Simulation summary

1. TiWS2Se2 (Cm, #8): GFN1-xTB (tight binding) density of states within about 0.2 eV of the Fermi level 0.449 states/eV per atom
2. LuScTa2O8 (P2): r²SCAN volume 12.0 Å³/atom
3. Ge5SiN8 (Pm, #6), [001] axis strained uniaxially by +2%: MACE-MPA-0 (machine-learned potential) volume 12.4 Å³/atom
4. MoRuCN (P-6m2, #187): GGA-PBE density of states within about 0.2 eV of the Fermi level 0.695 states/eV per atom